W4S5Se3 [Cm], Cm order with 25% unlike pairs by PET-MAD-S 1.6+D3(BJ) (machine-learned potential) -> energy relative to the Cm ordering with 35% unlike pairs -0.519 meV/atom